First-principles data

Co10V3Ta3 (Imm2, orthorhombic) | HISS | computed E_g 0.0 eV
Ta4WMo (P4/mmm), (110) surface, 4.5 Å film | HSE06 hybrid DFT | computed E_g 0.0 eV
Cu2PdPt, (110) film, about 8 Å thick | r2SCAN meta-GGA | computed E_g 0.0 eV
Au4Cu4Ge (I4/mmm), (001) surface, 3.8 Å film | HISS | computed E_g 0.0 eV
Ru5V7 (Cmmm, orthorhombic) | HSE06 hybrid DFT | computed E_g 0.0 eV
Au5Co, (101) film, about 11 Å thick ({331} on the underlying cubic axes) | HSE06 hybrid DFT | computed E_g 0.0 eV
CaY2Te3, (010) film, about 9 Å thick | HSE06 hybrid DFT | computed E_g 0.0 eV
AlAg (Fd-3m, cubic) | HISS | computed E_g 0.0 eV
Ru5Nb2Ta (Pbam, orthorhombic) | HSE06 hybrid DFT | computed E_g 0.0 eV
Zn3Cu2Ta (P4/mmm, tetragonal) | DFT (PBEsol) | computed E_g 0.0 eV
Ag4Mg2Sr (I4/mmm, tetragonal) | HISS | computed E_g 0.0 eV
InAgPtSc, (110) film, about 12 Å thick, with Au for the outermost Ag | r2SCAN meta-GGA | computed E_g 0.0 eV
SrMgPt2Zn (I-4m2), (100) surface, 8.3 Å film | HSE06 hybrid DFT | computed E_g 0.0 eV
Zn8Pt2Mn (Immm, orthorhombic), (010) facet, 7.0 Å film | HSE06 hybrid DFT (remark: not the ground state) | computed E_g 0.0 eV
HfPt3Pd4 (Immm) | HSE06 hybrid DFT | computed E_g 0.0 eV
Rb8Na4BiAs3 (Imm2) | DFT-LDA | computed E_g 0.0 eV